Computed values

[r2SCAN meta-GGA] CoSF (#10), temp. 300 K: lattice thermal conductivity κL of an individual 100 nm crystallite along the a axis = 5.0 W/m-K, κL along b in a single 100 nm grain = 10 W/m-K, phonon thermal conductivity in the c direction inside one 100 nm grain = 3.5 W/m-K
[r²SCAN+rVV10] Hg₂GeSiAs₄ (#82), temp. 600 K: lattice thermal conductivity κL of an individual 100 nm crystallite along the a axis = 0.45 W/m-K, κL along b in a single 100 nm grain = 0.45 W/m-K, phonon thermal conductivity in the c direction inside one 100 nm grain = 0.40 W/m-K
[r2SCAN meta-GGA] Pr₄Si₃S₁₂ (#161), temp. 300 K: lattice thermal conductivity κL of an individual 100 nm crystallite along the a axis = 0.40 W/m-K, κL along b in a single 100 nm grain = 0.40 W/m-K, phonon thermal conductivity in the c direction inside one 100 nm grain = 0.75 W/m-K
[r2SCAN meta-GGA] NdHo3S6 (P21/m), at 300 K: lattice thermal conductivity κL of an individual 100 nm crystallite along the a axis = 1.6 W/m-K, κL along b in a single 100 nm grain = 3.2 W/m-K, phonon thermal conductivity in the c direction inside one 100 nm grain = 2.1 W/m-K
[r2SCAN meta-GGA] Cr₂ZnBaO₈ (#148), temp. 300 K: lattice thermal conductivity κL of an individual 100 nm crystallite along the a axis = 1.8 W/m-K, κL along b in a single 100 nm grain = 1.8 W/m-K, phonon thermal conductivity in the c direction inside one 100 nm grain = 1.2 W/m-K
[r2SCAN meta-GGA] Mg₂OS (#59), temp. 300 K: lattice thermal conductivity κL of an individual 100 nm crystallite along the a axis = 6.5 W/m-K, κL along b in a single 100 nm grain = 9.4 W/m-K, phonon thermal conductivity in the c direction inside one 100 nm grain = 4.2 W/m-K
[r2SCAN meta-GGA] BaSbF₇ (#2), temp. 300 K: lattice thermal conductivity κL of an individual 100 nm crystallite along the a axis = 0.91 W/m-K, κL along b in a single 100 nm grain = 0.55 W/m-K, phonon thermal conductivity in the c direction inside one 100 nm grain = 0.59 W/m-K
[r2SCAN meta-GGA] RbBe₂BO₃F₂ (#167), temp. 300 K: lattice thermal conductivity κL of an individual 100 nm crystallite along the a axis = 4.4 W/m-K, κL along b in a single 100 nm grain = 4.4 W/m-K, phonon thermal conductivity in the c direction inside one 100 nm grain = 0.98 W/m-K
[r²SCAN+rVV10] TiHfS₄ (#12), temp. 300 K: lattice thermal conductivity κL of an individual 100 nm crystallite along the a axis = 1.1 W/m-K, κL along b in a single 100 nm grain = 4.3 W/m-K, phonon thermal conductivity in the c direction inside one 100 nm grain = 2.4 W/m-K
[r²SCAN+rVV10] Cs2Sn2O3 (Pnma), at 300 K: lattice thermal conductivity κL of an individual 100 nm crystallite along the a axis = 0.30 W/m-K, κL along b in a single 100 nm grain = 1.6 W/m-K, phonon thermal conductivity in the c direction inside one 100 nm grain = 0.78 W/m-K
[r²SCAN+rVV10] W₃VSe₈ (#187), temp. 300 K: lattice thermal conductivity κL of an individual 100 nm crystallite along the a axis = 21 W/m-K, κL along b in a single 100 nm grain = 21 W/m-K, phonon thermal conductivity in the c direction inside one 100 nm grain = 0.32 W/m-K
[r2SCAN meta-GGA] La2N2Se (C2/c), at 300 K: lattice thermal conductivity κL of an individual 100 nm crystallite along the a axis = 2.2 W/m-K, κL along b in a single 100 nm grain = 2.5 W/m-K, phonon thermal conductivity in the c direction inside one 100 nm grain = 2.3 W/m-K
[r²SCAN+rVV10] Gd₂GeCl₂ (#164), temp. 300 K: lattice thermal conductivity κL of an individual 100 nm crystallite along the a axis = 5.5 W/m-K, κL along b in a single 100 nm grain = 5.5 W/m-K, phonon thermal conductivity in the c direction inside one 100 nm grain = 0.58 W/m-K
[r2SCAN meta-GGA] IrSc₆O₁₂ (#148), temp. 600 K: lattice thermal conductivity κL of an individual 100 nm crystallite along the a axis = 2.9 W/m-K, κL along b in a single 100 nm grain = 2.9 W/m-K, phonon thermal conductivity in the c direction inside one 100 nm grain = 3.1 W/m-K
[r²SCAN+rVV10] In₂Sr₃As₄ (#15), temp. 300 K: lattice thermal conductivity κL of an individual 100 nm crystallite along the a axis = 0.87 W/m-K, κL along b in a single 100 nm grain = 0.94 W/m-K, phonon thermal conductivity in the c direction inside one 100 nm grain = 0.74 W/m-K
[r²SCAN+U] CoMgSrF₆ (#163), temp. 300 K: lattice thermal conductivity κL of an individual 100 nm crystallite along the a axis = 3.3 W/m-K, κL along b in a single 100 nm grain = 3.3 W/m-K, phonon thermal conductivity in the c direction inside one 100 nm grain = 2.7 W/m-K